DFT results

La₂Mg₃Zn [R3̄m, #166]
functional: DFT-r2SCAN
ε″ (interband, 0.5 eV): 76
ε″ (interband, 0.75 eV): 70
ε″ (interband, 1 eV): 54
ε″ (interband, 1.25 eV): 35
ε″ (interband, 1.5 eV): 30
ε″ (interband, 2 eV): 19

Mg3Ir4Al [P4/mmm]
functional: DFT-r2SCAN
ρλ along the worst axis: 13.4 ×10⁻¹⁶ Ω m²

MnNi15Ge4 [P4/mmm]
functional: DFT-r2SCAN
manganese 3d density of states at the Fermi energy per eV per manganese atom: 0.17
nickel 3d density of states at the Fermi energy per eV per nickel atom: 0.65
germanium 4s density of states at the Fermi energy per eV per germanium atom: 0.023
germanium 4p density of states at the Fermi energy per eV per germanium atom: 0.12

LaMg₉Zn₃ [C2/m, #12]
functional: DFT-r2SCAN
ε1 at 633 nm: -23
imaginary part of the relative permittivity at 633 nm: 23

BaSr2Si3O9 [P-1]
functional: DFT-r2SCAN
elastic shear modulus: 38.4 GPa
Young's modulus of elasticity: 98.3 GPa
Poisson's ratio: 0.28
ρ_calc: 4.13 g/cm³
incompressibility K: 74.1 GPa
AU: 0.61

LiRuO₂ [Pnnm, #58]
functional: DFT-r2SCAN
minimum lithium–oxygen bond distance d_min: 2.05 Å
minimum ruthenium–oxygen bond distance d_min: 2.06 Å

Ba2Ag3Ga5 [P-4m2]
functional: DFT-r2SCAN
volume: 23 Å3/atom

KNaWCl₆ [P3̄1c, #163]
functional: r²SCAN+U+rVV10
μ_W: 1.28 μB